First-principles data

With PBEsol, we obtain for Mo2Co3Pt3 in Pmmm, No. 47 an electronic density of states at the Fermi level N(EF) of 1.265 states/eV per atom, a near-EF spin polarization of 18.38 % and a maximum local spin moment of 0.624 μB.
Calculations on PtRu2GaAl2 in Cmmm, No. 65 (at 2.5 GPa) with r²SCAN yield an electronic density of states at the Fermi level N(EF) of 0.199 states/eV per atom.
With r2SCAN+D3(BJ), we obtain for NbTi3Si2Ge2 in Pm, No. 6 (-1.5% biaxial strain parallel to (001)) an electronic density of states at the Fermi level N(EF) of 0.558 states/eV per atom.
Calculations on Fe2CoNi in P4/mmm (-2.25% uniaxial strain along [100]) with LDA yield an electronic density of states at the Fermi level N(EF) of 1.314 states/eV per atom, a mean Fermi speed of 2.673 10⁵ m/s, a near-EF spin polarization of -9.36 % and a maximum local spin moment of 2.349 μB.
With PBE, we obtain for Mn in Fm-3m, No. 225 (relaxed from fcc) an electronic density of states at the Fermi level N(EF) of 1.535 states/eV per atom and a mean Fermi speed of 3.970 10⁵ m/s.
With WC, we obtain for MnFePt6 in P4/mmm, No. 123 (+1.5% biaxial strain parallel to (100)) an electronic density of states at the Fermi level N(EF) of 0.780 states/eV per atom and a maximum local spin moment of 3.653 μB.
Calculations on NiS in Fm-3m, No. 225 with r²SCAN yield an electronic density of states at the Fermi level N(EF) of 0.617 states/eV per atom and a mean Fermi speed of 7.178 10⁵ m/s.
With LDA, we obtain for ZrCl3 in P-31m, No. 162 an electronic density of states at the Fermi level N(EF) of 0.868 states/eV per atom.
Calculations on rock-salt SiC in Fm-3m with PBEsol yield an electronic density of states at the Fermi level N(EF) of 0.156 states/eV per atom, a mean Fermi speed of 4.632 10⁵ m/s and a ΔE relative to R3m of 661.2 meV per atom.
With WC, we obtain for In4Sb3I3 in P2/m, No. 10 (-2.25% biaxial strain parallel to (001)) an electronic density of states at the Fermi level N(EF) of 0.342 states/eV per atom, an E(ε) − E(0) of 4.790 meV per atom and an average in-plane normal stress (+ tensile, − compressive) of -1.129 GPa.
Calculations on HfZrSe4 in R-3m (+1% biaxial strain in the (0001) plane, other dimensions held) with PBEsol yield an electronic density of states at the Fermi level N(EF) of 0.304 states/eV per atom, an E(ε) − E(0) of 3.334 meV per atom and an average in-plane normal stress (+ tensile, − compressive) of 2.516 GPa.
With PBE, we obtain for Pt (+2.4% biaxial strain parallel to (111)) an electronic density of states at the Fermi level N(EF) of 1.721 states/eV per atom and a mean Fermi speed of 4.374 10⁵ m/s.
With r²SCAN, we obtain for WC-type VC an electronic density of states at the Fermi level N(EF) of 1.039 states/eV per atom and a mean Fermi speed of 2.756 10⁵ m/s.
With r2SCAN+rVV10, we obtain for L11 NiCu an electronic density of states at the Fermi level N(EF) of 0.747 states/eV per atom and a mean Fermi speed of 4.084 10⁵ m/s.
With revPBE, we obtain for HfTiN2 in P-3m1, No. 164 (lattice parameters set to HfMoN2 values) an electronic density of states at the Fermi level N(EF) of 0.558 states/eV per atom and a mean Fermi speed of 4.056 10⁵ m/s.
With PW91, we obtain for CuW3 in Fm-3m, No. 225 an electronic density of states at the Fermi level N(EF) of 1.171 states/eV per atom.
Calculations on NiAs-type NiTe in P63/mmc, No. 194 with PBEsol yield an electronic density of states at the Fermi level N(EF) of 0.558 states/eV per atom and a mean Fermi speed of 5.184 10⁵ m/s.
Calculations on ZrVH4 in C2/m (on the lattice of ZrTiH4) with PBEsol yield an electronic density of states at the Fermi level N(EF) of 0.484 states/eV per atom, a near-EF spin polarization of 27.51 % and a maximum local spin moment of 0.858 μB.
Calculations on AlGa3N2P2 in P3m1 with WC yield an electronic density of states at the Fermi level N(EF) of 0.106 states/eV per atom.
Calculations on Pt5NiGe2Si2 in Cm, No. 8 with WC yield an electronic density of states at the Fermi level N(EF) of 0.386 states/eV per atom.
With PBE+SOC, we obtain for TaSnC2 in P-4m2 an electronic density of states at the Fermi level N(EF) of 0.455 states/eV per atom and a mean Fermi speed of 4.707 10⁵ m/s.
With optB88-vdW, we obtain for NiSi2 in Fm-3m, No. 225 an electronic density of states at the Fermi level N(EF) of 0.287 states/eV per atom and a mean Fermi speed of 7.005 10⁵ m/s.
Calculations on MoW3 in Fm-3m with PW91 (remark: doubtful: the k-mesh, or the interpolation on it, may be too coarse) yield an electronic density of states at the Fermi level N(EF) of 0.536 states/eV per atom and a mean Fermi speed of 4.838 10⁵ m/s.
With PBEsol, we obtain for Ni2GeSi in Pmc21, No. 26 (+1.5% biaxial strain parallel to (001)) an electronic density of states at the Fermi level N(EF) of 0.290 states/eV per atom, an E(ε) − E(0) of 4.359 meV per atom and an average in-plane normal stress (+ tensile, − compressive) of 3.747 GPa.
Calculations on RuPtGa2 in P4/mmm, No. 123 with PBEsol yield an electronic density of states at the Fermi level N(EF) of 0.255 states/eV per atom and a mean Fermi speed of 7.542 10⁵ m/s.
Calculations on Mg2BiNbN4 in I-4m2, No. 119 with PBEsol yield an electronic density of states at the Fermi level N(EF) of 0.147 states/eV per atom.
With PW91, we obtain for ZrSiGeC in R3m, No. 160 an electronic density of states at the Fermi level N(EF) of 0.305 states/eV per atom and a mean Fermi speed of 4.995 10⁵ m/s.
Calculations on ScZn3Ag4 in Im-3m, No. 229 with PBEsol yield an electronic density of states at the Fermi level N(EF) of 0.507 states/eV per atom.
Calculations on A15 V3Ga (at 16 GPa) with rSCAN yield an electronic density of states at the Fermi level N(EF) of 1.813 states/eV per atom.
Calculations on Zr3S in R-3c with PBEsol yield an electronic density of states at the Fermi level N(EF) of 0.534 states/eV per atom.
Calculations on C54 TiSi2 with LDA yield an electronic density of states at the Fermi level N(EF) of 0.390 states/eV per atom.
Calculations on Ta2MoLi in Fm-3m, No. 225 with PBEsol yield an electronic density of states at the Fermi level N(EF) of 0.834 states/eV per atom, a polycrystalline shear modulus in the Voigt-Reuss-Hill approximation of 41.27 GPa, a polycrystalline Young's modulus (Hill) of 114.7 GPa, an elastic tensor component C11 of 229.7 GPa, an elastic tensor component C12 of 144.8 GPa and an elastic tensor component C44 of 40.51 GPa.